DFT results

Within r2SCAN, Si3NbHf2N6 [P3m1] is found to have a calculated electronic band gap of 0.00 eV.
Within N12, Mn2CoAl [F-43m] (-1.5% biaxial strain in the (110) plane) (remark: doubtful) is found to have an atomic volume of 10.9 Å³ per atom.
Cs3NaS4 [Immm] was studied in SevenNet-l3i5 (machine-learned potential), where its bulk modulus K equals 14 GPa.
Sb2CrO2S3 [I4/mmm] (no spin) was studied in PBEsol, where its calculated electronic band gap equals 0.00 eV.